First-principles data

At the HSE06 on r2SCAN+rVV10 geometries level, a 5-layer stack of MoS2 in AbA BcB AbA BcB CbC stacking (sites lettered from the bottom, anions in capitals) (remark: not checked against measurements) shows a computed band gap of 1.50 eV.

According to HSE06, tetragonal (P42/nmc) ZrO2 with Sc on 3.12% of the cation sites and Cl on 1.56% of the anion sites (stress-free, one quasi-random Zr31ScO63Cl cell) (remark: not checked against measurements; the tetragonal cell is distorted, and is tetragonal only on average) has a computed band gap (counting any defect levels) of 5.71 eV.

At the HSE06 on r2SCAN+rVV10 geometries level, h-BN-like Al0.83Sc0.17N with 12.5% Y substitution on the cation sublattice, layers constrained to be planar (stress-free, one quasi-random Al34Sc8Y6N48 cell) (remark: this method missed its lab check) shows a computed band gap (counting any defect levels) of 2.88 eV.

According to r2SCAN+rVV10, Gd-doped wurtzite Al0.75Sc0.25N with Gd on 8.33% of cation sites (stress-free, one quasi-random Al32Sc12Gd4N48 cell) (remark: the same calculation in HSE06 missed its lab check; 4f levels left out) has a computed band gap (counting any defect levels) of 3.53 eV.

According to DD-PBE0 on r2SCAN+rVV10 geometries, a (110) superlattice of perovskite SrTiO3 and BaTiO3 (1 and 3 cation planes in turn, stress-free, space group Pm) (remark: not checked against measurements) has a computed band gap of 3.70 eV.

At the HSE06 on r2SCAN+rVV10 geometries level, Pca2₁ Hf0.5Zr0.5O2 with 3.12% Ca on cation sites, compensated by vacancies on 1.56% of O sites (clamped to the polar phase's (001) plane at +2% biaxial strain, in its own lowest orientation, one quasi-random Zr16Hf15CaO63 cell) (remark: not checked against measurements) shows a computed band gap (counting any defect levels) of 5.14 eV.

According to r2SCAN, zinc blende GaN with Zn on 6.25% of the cation sites and compensating vacancies on 2.08% of the N sites (stress-free, one quasi-random Ga45Zn3N47 cell) (remark: the same calculation in HSE06 missed its lab check) has a computed band gap (counting any defect levels) of 1.12 eV.

At the HSE06 on r2SCAN+rVV10 geometries level, wurtzite Al0.75Sc0.25N co-doped with Be on 4.17% of cation sites and O on 4.17% of anion sites (stress-free, one quasi-random Al34Sc12Be2N46O2 cell, lowest unconstrained path found for polarization reversal in 48 formula units) shows a computed band gap (at the transition state) of 4.18 eV.